DFT results

compound & symmetry & system & method & result \\
\hline
AgZr$_2$ & No. 139 & spin-orbit: if heavy & r2SCAN & logarithmic average phonon frequency ω$_{log}$ 10.8 meV; product λ⟨ω²⟩ of EPC constant and mean square phonon frequency in r2SCAN, with any SOC correction 73 meV² \\
IrTiGe & No. 62 & - & PBEsol & logarithmic average phonon frequency ω$_{log}$ 14.3 meV; London magnetic penetration depth of the defect-free crystal 101 nm; superconducting coherence length in the clean limit 27 nm; superconducting gap variation over the Fermi surface 28 %; λ × mean-squared phonon energy 257 meV² \\
GaPtSm & No. 62 & - & PBEsol & logarithmic average phonon frequency ω$_{log}$ 9.5 meV; London magnetic penetration depth of the defect-free crystal 63 nm; superconducting coherence length in the clean limit 514 nm; λ × mean-squared phonon energy 73 meV² \\
La$_4$Pb$_2$Cl$_3$ & No. 164 & - & PBEsol & logarithmic average phonon frequency ω$_{log}$ 9.6 meV; London magnetic penetration depth of the defect-free crystal 136 nm; superconducting coherence length in the clean limit 1409 nm; λ × mean-squared phonon energy 58 meV² \\
Ti4N5 & I4/m & - & PBEsol & logarithmic average phonon frequency ω$_{log}$ 32.3 meV; London magnetic penetration depth of the defect-free crystal 67 nm; superconducting coherence length in the clean limit 89 nm; superconducting gap variation over the Fermi surface 122 %; λ × mean-squared phonon energy 1092 meV² \\
AlY$_2$S & No. 63 & - & PBEsol & logarithmic average phonon frequency ω$_{log}$ 11.3 meV; London magnetic penetration depth of the defect-free crystal 75 nm; superconducting coherence length in the clean limit 1775 nm; λ × mean-squared phonon energy 144 meV² \\
V$_5$C$_2$ & No. 2 & - & PBEsol & logarithmic average phonon frequency ω$_{log}$ 25.8 meV; London magnetic penetration depth of the defect-free crystal 106 nm; superconducting coherence length in the clean limit 808 nm; λ × mean-squared phonon energy 419 meV² \\
Zr$_2$ScN$_3$ & No. 71 & - & PBEsol & logarithmic average phonon frequency ω$_{log}$ 38.7 meV; London magnetic penetration depth of the defect-free crystal 34 nm; superconducting coherence length in the clean limit 441 nm; superconducting gap variation over the Fermi surface 57 %; λ × mean-squared phonon energy 991 meV² \\